Compound, Symmetry, System, Method, Result
Ag₂SbSiTe₄, No. 42, -, r2SCAN+rVV10, volume 32 A^3/atom
SrAcNiO4, I4mm, -, r2SCAN+U, formation enthalpy -2.6 eV atom⁻¹
SrIr₂Ge₂, No. 139, -, r2SCAN, B0 105 GPa
Ba(N₃)Br, No. 11, -, r2SCAN, EFG tensor eigenvalue Vzz for Ba 0.69 ×10²¹ V/m²; barium electric field gradient (EFG) asymmetry parameter 0.03; abs(CQ) for Ba 3.94 MHz; highest-frequency Ba NQR line 1.97 MHz; EFG tensor eigenvalue Vzz for Br 4.30 ×10²¹ V/m²; bromine electric field gradient (EFG) asymmetry parameter 0.48
CoN₂F₂, No. 164, -, r2SCAN+rVV10, "first-order pressure coefficient of the electronic gap 2.0 meV/GPa; computed band-gap deformation potential dE_g/d ln V -0.04 eV; computed direct band gap deformation potential ∂Eg,dir/∂ln V 0.03 eV; fractional change in magnetic moment per fractional change in volume 0.00; bulk modulus B 20.9 GPa"
Ba3AgGa, C2/m, -, r2SCAN, shortest Ga–Ga distance 2.61 Å; shortest Ag–Ag distance 2.99 Å; nearest-neighbour bond length d(Ba–Ga) 3.37 Å; nearest-neighbour bond length d(Ba–Ag) 3.41 Å
C12H16F4O4, P-1, -, r2SCAN+rVV10, mean Bader charge on carbon atoms 0.54 e; mean Bader charge on hydrogen atoms 0.06 e; mean Bader charge on oxygen atoms -1.19 e; mean Bader charge on fluorine atoms -0.68 e
Ba₇Ir₆O₁₉, No. 12, -, r2SCAN shifted to the HSE06 gap, RI (long-wavelength limit) 3.31; high-frequency dielectric constant ε∞ 10.9; refractive index at 589 nm 2.02; birefringence in the long-wavelength limit 1.539; birefringence at 589 nm 1.327; photon energy hν at the 1 per micron onset of direct absorption 1.11 eV
BaPuO3, Pnma, -, r2SCAN, hole effective mass along [100] 2.1 m₀; hole effective mass along c 2.2 m₀; hole effective mass along b 2.9 m₀
Fe₂VO₄, No. 12, -, r2SCAN+U, electron DOS mass mde 7.5 m₀; 300 K effective density of conduction-band states NC 5.1e+20 cm^-3; spacing of the two lowest conduction bands in the spin channel of the CBM 0.06 eV; energy of the opposite-spin conduction band minimum above the CBM 0.98 eV; valence-band hole effective mass 5.2 m₀; DOS effective mass m*_DOS (holes) 3.1 m₀
RbRhNpSe₃, No. 11, -, r2SCAN+rVV10, mean Rb Bader volume 27.4 Å^3; mean Rh Bader volume 19.1 Å^3; mean Np Bader volume 20.8 Å^3; mean Se Bader volume 33.5 Å^3
CoNi₁₄Zn, No. 38, -, r2SCAN, volume 11 A^3/atom
Y₂IrPd₃Ge₄, No. 99, 193Ir Mössbauer spectrum, r2SCAN, Ir isomer shift relative to Ir metal 0.52 mm/s
Cs₃Fe₂F₉, No. 194, -, r2SCAN+U, "first-order pressure coefficient of the electronic gap -11.3 meV/GPa; computed band-gap deformation potential dE_g/d ln V 0.27 eV; computed direct band gap deformation potential ∂Eg,dir/∂ln V 0.27 eV; fractional change in magnetic moment per fractional change in volume 0.00; bulk modulus B 24.0 GPa"
Ca₃Zn₈Al₃, No. 71, -, r2SCAN, volume 18 A^3/atom
Zr3NiIr2Al3, P-62m, -, r2SCAN, nearest-neighbour bond length d(Ni–Al) 2.46 Å; nearest-neighbour bond length d(Ir–Al) 2.73 Å; nearest-neighbour bond length d(Zr–Ir) 2.77 Å
Ru2TiIn, P4/mmm, -, r2SCAN, Im ε_inter at ħω = 3 eV 23; Im ε_inter at ħω = 5 eV 11
SrAlSn2, P21/m, -, r2SCAN, EFG tensor eigenvalue Vzz for Sr 2.20 ×10²¹ V/m²; strontium electric field gradient (EFG) asymmetry parameter 0.35; abs(CQ) for Sr 16.2 MHz; highest-frequency Sr NQR line 2.68 MHz; EFG tensor eigenvalue Vzz for Al 1.33 ×10²¹ V/m²; aluminum electric field gradient (EFG) asymmetry parameter 0.61
C₃H₃F₃N₄, No. 14, -, r2SCAN+rVV10, energy above hull (E_hull) 190 meV atom⁻¹; E_coh 4.61 eV atom⁻¹; ρ_calc 1.95 g/cm^3
K2CuAsCl6, C2, -, r2SCAN+rVV10, volume 25 A^3/atom
Ac₂Rh, No. 166, -, r2SCAN+rVV10, optical reflectivity R at 450 nm 52 %; optical reflectivity R at 550 nm 46 %; optical reflectivity R at 633 nm 54 %; optical reflectivity R at 650 nm 54 %
Nb2CoGa3, P63/mmc, -, r2SCAN, EFG tensor eigenvalue Vzz for Nb -1.49 ×10²¹ V/m²; niobium electric field gradient (EFG) asymmetry parameter 0.00; abs(CQ) for Nb 11.5 MHz; highest-frequency Nb NQR line 1.92 MHz; EFG tensor eigenvalue Vzz for Co -1.89 ×10²¹ V/m²; cobalt electric field gradient (EFG) asymmetry parameter 0.00
RbMnNpBr₆, No. 163, -, r2SCAN+U+rVV10, absolute value of the spin moment μS at the Mn site (SOC included) 4.57 μ_B; absolute value of the spin moment μS at the Np site (SOC included) 3.62 μ_B
LaNi2Au, Pmma, -, r2SCAN, shortest Ni–Ni distance 2.45 Å; nearest-neighbour bond length d(La–Ni) 2.68 Å; nearest-neighbour bond length d(Ni–Au) 2.68 Å
NaUSn₂S₆, No. 146, -, r2SCAN+rVV10, magnetic polarization J 0.047 T
MgSiTeO₆, No. 163, -, r2SCAN, me* (∥ ab) 0.45 m₀; electron mass parallel to the c-axis 0.79 m₀
LaZr₈, No. 139, -, r2SCAN, number of interstitial electrons per formula unit 0.05
Ti3Fe3Ge2Si, P-62m, -, r2SCAN, fractional change in magnetic moment per fractional change in volume 2.03; bulk modulus B 148 GPa
K₃BiP₂S₈, No. 19, -, r2SCAN+rVV10, second-order elastic constant C11 39.9 GPa; second-order elastic constant C12 8.5 GPa; second-order elastic constant C13 8.2 GPa; second-order elastic constant C22 35.9 GPa; second-order elastic constant C23 13.6 GPa; second-order elastic constant C33 39.4 GPa
Cs₂InCmI₆, No. 225, -, r2SCAN+rVV10, NV (300 K) 1e+19 cm^-3; ΔE to next VB (same spin) 1.41 eV; energy distance to the opposite-spin VBM 0.14 eV
HoAcO₃, No. 62, -, r2SCAN, me* 0.36 m₀
Na₂YOsO₆, No. 14, -, r2SCAN, formation enthalpy -2.1 eV atom⁻¹